Simulation summary

* a-Ga2O3, Ga atom (bonded to 4 O; 3.29 Å from the defect) at an O vacancy (charge 0; the missing O was bonded to 3 Ga; nearest metals Ga at 1.4 Å, Ga at 1.7 Å, Ga at 2.3 Å, Ga at 3.3 Å and Ga at 3.4 Å): DFT-r2SCAN (remark: such values missed their lab check; a learned potential made the glass; includes a lasting rearrangement of the glass) quadrupole coupling C_Q of ⁷¹Ga -15.8 MHz, field-gradient asymmetry η 0.35
* amorphous Ga-Zn-O with Ga:Zn = 5:1, Ga atom (bonded to 5 O at 1.87 to 2.04 Å) (the higher in coupling of 2 such), sample 7, generated by quenching, no defect introduced: LAK on r2SCAN geometries (remark: such values missed their lab check; a learned potential made the glass) quadrupole coupling C_Q of ⁷¹Ga 7.6 MHz
* amorphous Ga-Zn-O with Ga:Zn = 1:1, Ga atom (bonded to 4 O at 1.82 to 1.89 Å), sample 5, generated by quenching, no defect introduced: LAK on r2SCAN geometries (remark: such values missed their lab check; a learned potential made the glass) quadrupole coupling C_Q of ⁷¹Ga 14.5 MHz
* amorphous Ga-Zn oxide (Ga:Zn = 2:1), Ga atom (bonded to 4 O; 3.31 Å from the defect) at interstitial H (charge -1; as H on metal; nearest metals Ga at 1.6 Å, Zn at 1.9 Å, Ga at 3.0 Å, Ga at 3.3 Å and Ga at 3.6 Å): HSE06 on r2SCAN geometries (remark: such values missed their lab check; a learned potential made the glass; usually not the lowest form at this charge; includes a lasting rearrangement of the glass) quadrupole coupling C_Q of ⁷¹Ga 21.0 MHz
* amorphous In-Ga-O with In:Ga = 1:2, Ga atom (bonded to 6 O; 3.81 Å from the defect) at an O vacancy (charge +2; the missing O was bonded to 2 Ga; nearest metals Ga at 1.9 Å, Ga at 2.7 Å, Ga at 2.8 Å, In at 2.8 Å and Ga at 3.1 Å): LAK on r2SCAN geometries (remark: such values missed their lab check; a learned potential made the glass) quadrupole coupling C_Q of ⁷¹Ga -29.3 MHz
* amorphous In-Ga oxide (In:Ga = 1:5), Ga atom (bonded to 4 O at 1.82 to 1.86 Å), defect-free, quenched sample 4: LAK on r2SCAN geometries (remark: such values missed their lab check; a learned potential made the glass) quadrupole coupling C_Q of ⁷¹Ga 27.5 MHz
* amorphous mixed oxide of indium, gallium and zinc in the atomic proportions 2:3:1, Ga atom (bonded to 4 O; 2.80 Å from the defect) at interstitial H (charge -1; as H on metal; nearest metals Ga at 1.7 Å, In at 2.2 Å, Ga at 2.8 Å, Zn at 2.9 Å and In at 3.0 Å): HSE06 on r2SCAN geometries (remark: such values missed their lab check; a learned potential made the glass; usually not the lowest form at this charge; includes a lasting rearrangement of the glass) quadrupole coupling C_Q of ⁷¹Ga 13.5 MHz
* amorphous In-Ga-Zn oxide (In:Ga:Zn = 1:4:1), Ga atom (bonded to 5 O; to 6 O without the defect; 1.99 Å from the defect) at an O vacancy (charge 0; the missing O was bonded to 1 In and 3 Ga; nearest metals Ga at 1.5 Å, Ga at 2.0 Å, Ga at 2.4 Å, In at 2.5 Å and Ga at 3.2 Å): DFT-r2SCAN (remark: such values missed their lab check; a learned potential made the glass) quadrupole coupling C_Q of ⁷¹Ga -14.4 MHz, field-gradient asymmetry η 0.61
* amorphous In-Ga oxide (In:Ga = 2:1), Ga atom (bonded to 4 O; 3.71 Å from the defect) at interstitial H (charge -1; as H on metal; nearest metals In at 1.8 Å, In at 2.0 Å, Ga at 2.7 Å, In at 3.5 Å and In at 3.6 Å): DFT-r2SCAN (remark: such values missed their lab check; a learned potential made the glass; usually not the lowest form at this charge; includes a lasting rearrangement of the glass) quadrupole coupling C_Q of ⁷¹Ga 16.6 MHz, field-gradient asymmetry η 0.62
* amorphous In-Ga oxide (In:Ga = 3:1), Ga atom (bonded to 4 O at 1.82 to 1.88 Å), defect-free, quenched sample 6: r2SCAN with semicore states (remark: such values missed their lab check; a learned potential made the glass) quadrupole coupling C_Q of ⁷¹Ga 13.2 MHz
* amorphous In-Ga-O with In:Ga = 1:1, Ga atom (bonded to 5 O; 2.72 Å from the defect) at an O vacancy holding two H (charge +2; as one H on metal and a hydroxyl; the missing O was bonded to 2 In and 1 Ga; nearest metals Ga at 1.8 Å, In at 2.3 Å, In at 2.9 Å, In at 3.7 Å and Ga at 3.7 Å): DFT-r2SCAN (remark: such values missed their lab check; a learned potential made the glass) quadrupole coupling C_Q of ⁷¹Ga -22.5 MHz, field-gradient asymmetry η 0.89
* amorphous Ga-Zn-O with Ga:Zn = 1:2, Ga atom (bonded to 4 O; 3.77 Å from the defect) at an O vacancy (charge 0; the missing O was bonded to 1 Ga and 3 Zn; nearest metals Zn at 1.5 Å, Ga at 1.7 Å, Zn at 2.2 Å, Zn at 2.2 Å and Zn at 3.3 Å): DFT-r2SCAN (remark: such values missed their lab check; a learned potential made the glass) quadrupole coupling C_Q of ⁷¹Ga 17.1 MHz, field-gradient asymmetry η 0.86
* amorphous mixed oxide of indium, gallium and zinc in the atomic proportions 3:2:1, Ga atom (bonded to 5 O at 1.82 to 2.07 Å), sample 8, generated by quenching, no defect introduced: r2SCAN with semicore states (remark: such values missed their lab check; a learned potential made the glass) quadrupole coupling C_Q of ⁷¹Ga -18.8 MHz
* amorphous mixed oxide of indium, gallium and zinc in the atomic proportions 1:2:1, Ga atom (bonded to 4 O at 1.79 to 1.88 Å), sample 5, generated by quenching, no defect introduced: r2SCAN with semicore states (remark: such values missed their lab check; a learned potential made the glass) quadrupole coupling C_Q of ⁷¹Ga -23.5 MHz